PBEsol predicts that InAg8Te6 (space group P1) (middle pair) has a closest separation of the In atom pair of 4.670 Å.
r²SCAN gives Ga2 In1 Mg5 Y8 (space group I4mm) (far pair) a closest separation of the In atom pair of 6.470 Å.